Calculated properties

compound; symmetry; theory; result
monoclinic Sr3Ca2Bi4; P21/c, No. 14; r²SCAN+rVV10; volume per atom 34.8 Å^3/atom
tetragonal La2MgCBi; P4/mmm, No. 123; r²SCAN+rVV10; density of states at the Fermi level with spin-orbit coupling 0.38 per eV per atom
monoclinic Bi3Te2Se2; C2/m, No. 12; r²SCAN+rVV10; density of states at the Fermi level with spin-orbit coupling 0.52 per eV per atom
orthorhombic Ca3Ni2Sn7; Cmmm, No. 65; r²SCAN; "average QTAIM atomic volume of Ca 15.0 Å³; average QTAIM atomic volume of Ni 17.6 Å³; average QTAIM atomic volume of Sn 29.9 Å³"